Computed values

PBEsol on rescaled r²SCAN geometries gives an unsupported (001) film with a thickness of 1.34 nm, made of Cu3Al (space group #59) (a shorter than b, 12 atomic layers, Al/Cu-terminated on both faces, cut 0.77 Å above the next Cu layer) an electronic density of states at the Fermi energy, N(E_F) of 0.277 states/(eV atom).

r2SCAN predicts that a free-standing 0.47 nm diameter [110] nanowire of Al3Ti (space group I4/mmm) (D022 structure, 6 atoms per repeat, as Al4Ti2) (remark: partly reconstructed from the ideal cut; magnetic here, unlike the bulk, perhaps spuriously; another spin state competes) has a N(E_F) (with broadening, E_F within the gap) of 0.0041 states/(eV atom).